YGa3O6 (R3), -2% biaxial strain in the (0001) plane by HSE06@PBE -> calculated smallest direct gap 4.615 eV
ScNiBi (F-43m), on the lattice of ScNiSb by mBJ -> calculated smallest direct gap 1.101 eV
PbZnSSe (Pmm2) by AM05 -> calculated smallest direct gap 1.417 eV
ordered Ge1.5Si1.5N4 (P-6), +3% biaxial strain in the (0001) plane, other dimensions held by HSE06@PBE -> calculated smallest direct gap 3.917 eV